When hydrogen replacing oxygen (H_{O}) (site 1 of 3) in silica (#40) (1 in 32) is calculated with r²SCAN+rVV10, the M_tot per cell is 1 μB and the largest single-site spin moment (m_max) is 0.097 μB.
We ran r²SCAN+D4 on a neutral bromine-site vacancy (V_{Br}) (site 1 of 2) in SbBrCl3 (#1) (30-atom cell) and found that its M_tot per cell is 1 μB and its largest single-site spin moment (m_max) is 0.198 μB.